Simulation summary

At the PET-OMat-S (machine-learned potential) level, cubic Mo4GaSe8 ((111)-plane biaxial strain: -0.5%) shows a strain energy Es of 0.457 meV atom⁻¹ and a half-trace of the in-plane stress tensor (compression negative) of -0.727 GPa. According to GGA-PBE, high-temperature clinoenstatite (MgSiO3) ((001)-plane biaxial strain: +3%) has a strain energy Es of 9.886 meV atom⁻¹ and a half-trace of the in-plane stress tensor (compression negative) of 4.502 GPa. According to rigid-ion Morse (force field), ordered Mg0.75Zn0.25O [P-43m] ((001)-plane biaxial strain: -0.5%) has a strain energy Es of 0.123 meV atom⁻¹ and a half-trace of the in-plane stress tensor (compression negative) of -0.330 GPa. According to GGA-PBE, InAlO3 [R32] ((10-10)-plane biaxial strain: -2.4%) has a strain energy Es of 12.86 meV atom⁻¹ and a half-trace of the in-plane stress tensor (compression negative) of -7.807 GPa. According to GGA-PBE, rhombohedral Sb [R-3m] (+1.2% biaxial strain in the (0001) plane) has a strain energy Es of 2.606 meV atom⁻¹ and a half-trace of the in-plane stress tensor (compression negative) of 1.071 GPa. According to PET-OMat-S+D3(BJ) (machine-learned potential), ScInAlN3 [Imm2] (-0.5% strain applied along the [100] axis) has a strain energy Es of 0.357 meV atom⁻¹ and a uniaxial tensile stress (negative in compression) of -2.091 GPa. At the non-SCC DFTB (tight binding) level, α-quartz SiO2 (+2% [0001] uniaxial strain, lateral dimensions fixed) shows a strain energy Es of 1.064 meV atom⁻¹ and a uniaxial tensile stress (negative in compression) of 1.373 GPa. At the GGA-PBE level, C [Fd-3m] (+1% biaxial strain in the (111) plane, other dimensions held) shows a strain energy Es of 3.546 meV atom⁻¹ and a half-trace of the in-plane stress tensor (compression negative) of 12.05 GPa. At the PET-MAD-S 1.6 (machine-learned potential) level, a two-dimensional structure of Ga2Te2ClI (in-plane εxx = εyy = +0.75%) shows a strain energy Es of 0.647 meV atom⁻¹ and a mean in-plane 2D stress (positive = tensile) of 0.333 N/m. At the MEAM (force field) level, CrNi3 [R-3m] ((0001)-plane biaxial strain: -3.6%) shows a strain energy Es of 41.27 meV atom⁻¹ and a half-trace of the in-plane stress tensor (compression negative) of -18.34 GPa. According to PBE+D3(BJ), 1T-HfSe2 [P-3m1] (-4.5% biaxial strain in the (0001) plane) has a strain energy Es of 45.96 meV atom⁻¹ and a half-trace of the in-plane stress tensor (compression negative) of -6.646 GPa. According to GGA-PBEsol, ScAlNb2O8 [C222] ((010)-plane biaxial strain: +2.4%) has a strain energy Es of 13.29 meV atom⁻¹ and a half-trace of the in-plane stress tensor (compression negative) of 7.410 GPa. At the PET-OMat-S+D3(BJ) (machine-learned potential) level, ordered Sc0.6Al0.4N [R-3m] ((0001)-plane biaxial strain: +2.4%) shows a strain energy Es of 18.21 meV atom⁻¹ and a half-trace of the in-plane stress tensor (compression negative) of 11.60 GPa. According to PET-OMat-S (machine-learned potential), TaW2O8 [Amm2] (-0.8% uniaxial strain along [010]) has a strain energy Es of 0.855 meV atom⁻¹ and a uniaxial tensile stress (negative in compression) of -2.876 GPa. At the GGA-PBE level, ordered Ge0.875Si0.125 [Pmm2] ((100)-plane biaxial strain: +3%) shows a strain energy Es of 17.43 meV atom⁻¹ and a half-trace of the in-plane stress tensor (compression negative) of 3.725 GPa. At the PET-MAD-S 1.6 (machine-learned potential) level, HfN [P63/mmc] ((0001)-plane biaxial strain: +3%) shows a strain energy Es of 29.26 meV atom⁻¹ and a half-trace of the in-plane stress tensor (compression negative) of 13.06 GPa.